Simulation summary

Compound & Space group & Method & Bandgap calculated with spin–orbit coupling (SOC) [eV] \\
\hline
orthorhombic MgPt$_5$ & Cmmm & r²SCAN & 0.00 \\
tetragonal Li$_2$La$_2$Sb$_2$O & I4/mmm & HSE & 0.00 \\
trigonal Ca$_3$Mg$_2$Au$_2$P$_4$ & P$\bar{3}$m1 & r²SCAN & 0.00 \\
monoclinic Na$_2$CeInTe$_4$ & P2/m & r2SCAN+rVV10 & 0.00 \\